Computed values

* TlLiNa2Cl6 (R3, #146), neutral antisite Na on the Tl sublattice (Na_Tl), 40-atom cell: DD-r2SCANH calculated HOMO-LUMO gap 3.901 eV, total magnetization of the cell 2 μ_B, largest on-site spin moment 0.479 μ_B
* ordered Bi2Se0.5S0.5 (P-3m1, #164), Te replacing Se (Te_Se), 1 in 6: r2SCAN energy of substitution 0.28 eV
* Zn2AgLa (Fm-3m, #225), neutral vacant Zn site (Va_Zn), 32-atom cell: AM05 D(E) averaged from about 0.4 eV below to about 0.4 eV above E_F 0.538 states/eV per atom
* Al2Ga3InN6 (P2, #3), neutral vacant Ga site (Va_Ga) (site 2 of 2), 24-atom cell: DD-PBE0 (remark: doubtful: the run may have ended in a false, metastable or unconverged electronic or spin state) calculated maximum gap around the Fermi energy 1.025 eV, total magnetization of the cell 1.001 μ_B, largest on-site spin moment 0.539 μ_B
* calcium tungsten oxide (I4_1/amd, #141), N replacing O (N_O), 1 in 24: r2SCAN+rVV10 (remark: doubtful: differences from other cells or methods may come from unequal k-meshes, smearings or other settings) largest on-site spin moment 0.619 μ_B
* Heusler AlCo2Nb (Fm-3m, #225), neutral antisite Nb on the Co sublattice (Nb_Co), 32-atom cell: PBEsol D(E) averaged from about 0.4 eV below to about 0.4 eV above E_F 0.646 states/eV per atom, total magnetization of the cell 11.69 μ_B, largest on-site spin moment 0.935 μ_B
* Bi2Ag2Sr (P4/nmm, #129), (100) surface plane, 7.1 Å film: MACE-MPA-0 (machine-learned potential) surface formation energy 0.43 J/m²
* ordered MgHf0.5Zr1.5In (Fmmm, #69): HSE06 D(E) averaged from about 0.4 eV below to about 0.4 eV above E_F 0.660 states/eV per atom, energy relative to the composition-weighted average of MgZr2In and MgHf2In in their P4/mmm forms -2.868 meV/atom
* LaZnGa3 (P-1), neutral Zn vacancy, 30-atom cell, from the pure elements: r2SCAN formation energy 0.44 eV
* Al4CuNi2Pt (Pmmm, #47), Fe replacing Ni (Fe_Ni) (site 2 of 2), 1 in 8: r2SCAN D(E) averaged from about 0.4 eV below to about 0.4 eV above E_F 0.322 states/eV per atom, spin polarization around the Fermi energy -0.52 %, total magnetization of the cell 1.363 μ_B, largest on-site spin moment 1.558 μ_B
* CdZn3S2Se2 (R3m), In substituting for Zn (next to 4 S), 1 in 12: r2SCAN calculated maximum gap around the Fermi energy 1.395 eV, calculated HOMO-LUMO gap 0.000 eV
* BiCoZr3 (P2_1/m, #11), (001) surface plane, 13.9 Å film: PBEsol surface formation energy 1.35 J/m²
* AuTi3C (Pm-3m, #221): r2SCAN D(E) averaged from about 0.4 eV below to about 0.4 eV above E_F 0.584 states/eV per atom
* Rh2Ti2Y (I4/mmm, #139), (100) surface plane, 8.4 Å film: HSE06 (remark: doubtful: it includes the strain energy of another functional's geometry) surface formation energy 1.76 J/m²
* Zn2ZrSc (P4/mmm, #123): r2SCAN D(E) averaged from about 0.4 eV below to about 0.4 eV above E_F 0.737 states/eV per atom
* Hg4Mg3CaAs4 (P1, #1): PBEsol formation enthalpy -0.31 eV/atom
* Al3AsSb2 (I-4m2), neutral As vacancy, 54-atom cell: PBEsol (remark: doubtful) total magnetization of the cell 0.500 μ_B, largest on-site spin moment 0.032 μ_B
* NaFr2AsBr6 (Fm-3m, #225): PBEsol calculated maximum gap around the Fermi energy 2.413 eV, calculated HOMO-LUMO gap 2.413 eV
* Cu2ZnGeTe4 (I-42m), Si substituting for Ge, 1 in 4: r2SCAN energy of substitution 0.01 eV
* PtY3Mg3Si2 (P-62m, #189), (10-10) surface plane, 6.2 Å film: HSE06 D(E) averaged from about 0.2 eV below to about 0.2 eV above E_F 0.296 states/eV per atom
* Nb4CrN5 (I4/m): PBEsol D(E) averaged from about 0.2 eV below to about 0.2 eV above E_F 0.437 states/eV per atom, spin polarization around the Fermi energy 20.71 %, largest on-site spin moment 2.305 μ_B
* ilmenite-type zinc metagermanate (R-3, #148), Fe replacing Zn (Fe_Zn), 1 in 8: r2SCAN+rVV10 largest on-site spin moment 3.555 μ_B
* Pt6Mg2B (P4/mmm, #123), neutral vacant Pt site (Va_Pt) (14-fold site), 36-atom cell: HSE06 D(E) averaged from about 0.4 eV below to about 0.4 eV above E_F 0.398 states/eV per atom
* RuMoNb2 (Fm-3m, #225), Pb replacing Mo (Pb_Mo), 1 in 8: r2SCAN energy of substitution 2.66 eV